Calculated properties

Crystal; Case; Theory; Remark; Lower bound of log10 of the Ru(0001)-to-hydroxylated-Si₃N₄ uptake-rate ratio at 150 °C; Lower bound of log10 of the Ru(0001)-to-hydroxylated-Si₃N₄ uptake-rate ratio at 250 °C; Lower bound of log10 of the Ru(0001)-to-hydroxylated-Si₃N₄ uptake-rate ratio at 350 °C; Upper limit of log10 of the uptake rate on Ru(0001) over that on hydroxylated Si₃N₄ at 150 °C; Upper limit of log10 of the uptake rate on Ru(0001) over that on hydroxylated Si₃N₄ at 250 °C; Upper limit of log10 of the uptake rate on Ru(0001) over that on hydroxylated Si₃N₄ at 350 °C
bare Ru(0001) versus β-Si3N4(0001) with 6.0 OH and 6.0 NH per nm²; initial uptake of RuO4 with no inhibitor, precursor at 10 Pa; transition-state theory on r²SCAN+rVV10 (no better than guessing on published processes); "this method missed its lab check on sticking probabilities; first steps on ideal surfaces, not a film's selectivity; the limits are for a further step that takes 1 s or no time; the slab has a lower form; this approach missed its lab check on selectivity; uptake on Ru(0001) may be too high"; 12.8; 11.0; 9.7; 23.3; 22.0; 21.0